Hf2RuAl3 (P63/mmc), (10-10) surface, 13.6 Å film
functional: r2SCAN meta-GGA
vacuum work function: 3.8 eV

Nb5Pd4As4, (110) film, about 7 Å thick, with Au for the outermost Pd
functional: HSE06 hybrid DFT
vacuum work function: 4.6 eV

MgZr3N4 (I4/mmm), (100) surface, 4.5 Å film
functional: r2SCAN meta-GGA
vacuum work function: 1.9 eV

tetragonal Ti₂Pt₂GaSb(110) surface (I-42d, #122), 4.3-Å-thick slab
functional: TASK
vacuum work function: 3.8 eV

tetragonal Nb₃Pd₂(101) surface (I4/mmm, #139), 11.0-Å-thick slab
functional: HISS
vacuum work function: 4.2 eV

Ca3Pd2Sn3 (C2/m), (010) surface, 9.2 Å film
functional: GGA-PBEsol
remark: doubtful: the cells may differ in a second way, such as a distortion that only some of them made, so their differences needn't come from the stated change
vacuum work function: 3.1 eV

tetragonal Cu₃In(100) surface (I4/mmm, #139), 7.6-Å-thick slab
functional: BEEF-vdW
vacuum work function: 4.5 eV

monoclinic PdAu₂Zn₆(001) surface (C2/m, #12), 7.8-Å-thick slab
functional: DFT-LDA
vacuum work function: 4.9 eV